Simulation summary

r2SCAN run on TaAu3Te4 (space group P-43m), temperature: 900, carriers: electrons, doping: 19 finished: AMSET electron mobility along the second-best axis at 900 K = 3 cm² V⁻¹ s⁻¹, ratio of POP to total scattering rate for electrons in the pristine crystal at T = 900 K = 86 %, 1/τ_POP (electrons, pure crystal, 900 K) = 127.7 per ps, μe (n = 10¹⁹ cm⁻³, 900 K, AMSET) = 3 cm² V⁻¹ s⁻¹, electrical conductivity σ calculated with AMSET for 10¹⁹ cm⁻³ electron doping at 900 K = 4 S/cm, maximum n-type power factor along the best axis at 900 K (AMSET) = 15.5 μW/(cm K²)